DFT results

At the GGA-PBEsol level, TaMoN [No. 129] shows a DOS within ~0.2 eV of E$_{F}$ of 0.263 states/eV per atom.

According to r²SCAN, ZrTa$_{2}$Al$_{4}$ [No. 139] (remark: doubtful) has an intrinsic resistivity at 300 K of 35.9 uOhm cm.